compound; symmetry; system; theory; remark; work function [eV]
tetragonal RuPdGa2; P4/mmm; (110) facet, slab thickness = 6.5 Å; DFT-r2SCAN; -; 4.78
orthorhombic FeAl; Imma; (110) facet, slab thickness = 9.6 Å; DFT-HSE06; -; 4.38
hexagonal Y2RhGa3; P63/mmc; (10-10) facet, slab thickness = 9.4 Å; vdW-DF2; -; 3.44
Ag3Al; -; (11-20)-cut slab, ca. 9 Å thick, outermost silver exchanged for magnesium; DFT-r2SCAN; doubtful; 3.19
Ca4Ag2ZnGa; R-3m; (11-20) surface, 5.1 Å film; DFT-HSE06; -; 2.86
CaBi; P4/mmm; (110) surface, 5.2 Å film; DFT-HSE06; -; 3.87
tetragonal Co2PdSi2; P4/mbm; (100) facet, slab thickness = 9.9 Å; DFT-HSE06; doubtful: the cells may be in different spin or electronic states, so their differences needn't come from the stated change; 4.48
EuPtGe; P213; (001) surface, 9.7 Å film; HISS; doubtful: the cells may differ in a second way, such as a distortion that only some of them made, so their differences needn't come from the stated change; 3.84
FeCo3Ga2; P4/mmm; (101) surface, 5.4 Å film; DFT-HSE06; doubtful; 4.12
rhombohedral Ag2TcBr6; R-3; two-dimensional structure, 1-layer slab; DFT-HSE06; doubtful: the cells may be in different spin or electronic states, so their differences needn't come from the stated change; 6.51
tetragonal ZrCuSi2; P4/nmm; (100) facet, slab thickness = 7.4 Å; DFT-PBEsol; -; 4.39
tetragonal RuRh2Ga3; P4/mmm; (101) facet, slab thickness = 8.5 Å; rev-vdW-DF2; -; 4.49